Simulation summary

a single W adatom on one layer of pseudomorphic Zn on Cu(100)
functional: r2SCAN+rVV10
remark: the adatom is metastable, as it's lower once it enters or rearranges the surface; functionals disagree on its spin; the added element's arrangement is assumed
distance to the nearest Zn atom (at its lowest site): 2.61 Å
height above the clean surface's outermost atom (at its lowest site): 1.92 Å
Bader charge (at its lowest site): 0.08 e
magnitude of its Hirshfeld spin moment (at its lowest site): 3.55 μB